Calculated properties

## clean Si(001)-(2×1) surface, reaction SiH2Cl2(g) → SiH2Cl* + Cl* (dissociative adsorption; the two halves go to the two atoms of one dimer) at whichever two nearby dimer atoms give the lowest path (bare Si and bare Si), surface cell area 2.36 nm²
r2SCAN+rVV10 results
Si–Si distance for the bond formed in the reaction, in the product: 2.33 Å
Cl-Si bond length of the newly formed bond in the product: 2.08 Å